DFT results

Formula; Symmetry; Case; Theory; Computed max. energy gap near EF [eV]; Computed HOMO-LUMO gap [eV]
Mo₅S₃Se₇; Cm; Te atom occupying a S lattice site (site 2 of 3), Te doping level: 11.1%; PBE0; 2.147; 2.147